DFT results

Formula; System; Theory; Remark; Result
bcc tantalum metal; vacancy–Cr defect pair (V_Ta–Cr_Ta), in the most stable geometry along its diffusion pathway; GGA-PBEsol; this method missed its lab check; trace of the relaxation volume tensor -14.4 Å^3
InGaZnO4 (R3m) doped with zirconium to 4.9×10²⁰ atoms/cm³ (4% of the zinc sites); Ga and Zn ordered into separate layers, periodic impurities in the neutral charge state, lattice vectors from r2SCAN before doping, SOC off; TASK on r2SCAN geometries; not checked against measurements; number of free electrons per dopant atom 2
adsorbate-free Ru(0001); "C atom (bonded to H and 2 C, and to Ru of the surface; C-C 1.44 to 1.45 Å, C-surface Ru 2.42 Å) of intact adsorbed Mo(C6H6)2, adsorbed at an areal density of 0.99/nm²"; PBEsol ΔSCF on r2SCAN+rVV10 geometries; "its lab check passed, but had no case like this; partly dissociated, with a bond stretched by over 18%; at best metastable, as a reacted form is lower"; C 1s core-level binding energy (CLBE, Fermi-level reference, aligned to one measured peak) 284.62 eV
2×1-reconstructed clean Si(001) surface at +1.5% biaxial in-plane strain; reaction In (adatom) + Si (top layer) → In (top layer) + Si (adatom) (an adatom's exchange into the top layer), cell cross-section 2.44 nm² parallel to the surface; r2SCAN+rVV10; its electronic state is in doubt; zero-point vibrational energy (ZPVE) correction to the reaction energy 0.00 eV